Simulation summary

| formula | symmetry | system | method | remark | log10 of the vacancies per host atom needed to trap half of the C (100 °C) | log10 of the vacancies per host atom needed to trap half of the C (400 °C) | log10 of the vacancies per host atom needed to trap half of the C (800 °C) |
|---|---|---|---|---|---|---|---|
| WSi2 | I4/mmm | C trapped at a vacancy of W | RPBE on rescaled r2SCAN geometries | not checked against measurements | -21.9 | -12.1 | -7.5 |
| WN | Pm-3m | C bound to the W vacancy | PBEsol on rescaled r2SCAN geometries | not checked against measurements | -14.4 | -8.4 | -5.7 |